amorphous SiO₂ with a surface OH density of 4.1 nm⁻², C atom (in a molecule with no bond to the surface; bonded to 3 H and Si; one of 2 alike) of intact adsorbed SiMe2(NMe2)2, at a coverage of 0.69/nm² by HSE06 ΔSCF on r²SCAN+rVV10 geometries (remark: not checked against measurements; one small patch, and a learned potential made the glass; the surface is metastable, as it has a lower form) -> core-level C 1s binding-energy shift (relative to C bonded to 3 H and Si in gaseous SiMe2(NMe2)2) 0.73 eV
clean (0001) surface of ruthenium, C atom (bonded to 2 F and C, and to Ru of the surface; C-F 1.35 to 1.36 Å, C-C 1.44 Å, C-surface Ru 2.07 Å) of intact adsorbed hexafluorobutadiene, at a coverage of 0.99/nm² by r²SCAN ΔSCF on r²SCAN+rVV10 geometries (remark: not checked against measurements) -> core-level C 1s binding-energy shift (relative to C bonded to 2 F and C in gaseous C4F6, after adding the adsorbate-free surface's work function) -3.23 eV, initial-state part of the C 1s shift (relative to C bonded to 2 F and C in gaseous C4F6, after adding the adsorbate-free surface's work function) -0.24 eV, final-state (screening) part of the C 1s shift (relative to C bonded to 2 F and C in gaseous C4F6, after adding the adsorbate-free surface's work function) -2.99 eV